Calculations on Pd1 Sn1 Y1 (space group Pnma, No. 62) with r²SCAN yield a net magnetization of 0.0 Bohr magnetons per atom.
With r2SCAN+U, we obtain for sodium cobalt oxide (NaCoO2) (space group I-42d, No. 122) a net magnetization of 0.0 Bohr magnetons per atom.
Calculations on F3 Li1 Te1 Th1 (space group P-6m2, No. 187) with r²SCAN yield a net magnetization of 0.0 Bohr magnetons per atom.
Calculations on cesium dititanate (Cs2Ti2O5) (space group R-3m, No. 166) with r2SCAN+rVV10 yield a net magnetization of 0.0 Bohr magnetons per atom.
With HSE06, we obtain for Ga8 P6 S1 Se2 (space group C222_1, No. 20) a net magnetization of 0.0 Bohr magnetons per atom.
With r2SCAN+rVV10, we obtain for Cl4 Na1 Rb2 Tl1 (space group R-3m, No. 166) a net magnetization of 0.0 Bohr magnetons per atom.
With r²SCAN, we obtain for Re8RuAl2Si3 (space group P4mm) a net magnetization of 0.0 Bohr magnetons per atom.
Calculations on Ag1 Al3 Au2 Os2 (space group P4mm, No. 99) with r²SCAN yield a net magnetization of 0.0 Bohr magnetons per atom.
With r²SCAN, we obtain for Ge1 Pb3 S4 (space group P-1, No. 2) a net magnetization of 0.0 Bohr magnetons per atom.
Calculations on HfCrB4 (space group Cmmm) with r²SCAN yield a net magnetization of 0.0 Bohr magnetons per atom.
Calculations on zinc indium selenide (ZnIn2Se4) (space group R3m, No. 160) with r2SCAN+rVV10 yield a net magnetization of 0.0 Bohr magnetons per atom.
Calculations on As2 S1 Sn1 (space group Pm, No. 6) with r2SCAN+rVV10 yield a net magnetization of 0.0 Bohr magnetons per atom.